crystal & space group & case & method & calculated band gap [eV] \\
\hline
Cd2Hg3STe4 & Cm, #8 & uniaxial strain ε = -1.6% along [010] & PBEsol+D3(BJ) & 0.0 \\